Task: estimate the r²SCAN+rVV10 result for Ag3Ge4Te8 (space group C2/m).
Answer: bulk resistivity times mean free path along the axis where the product is largest 21.1 ×10⁻¹⁶ Ω m²